Within DFT-r2SCAN, Al1 Ga4 In2 O12 Sc1 (space group P1) (remark: doubtful: it includes the strain energy of another functional's geometry) is found to have an InGa<sub>2</sub>AlO<sub>6</sub>–InGa<sub>2</sub>ScO<sub>6</sub> mixing energy (Cm endmembers as reference) of 6.561 meV/atom.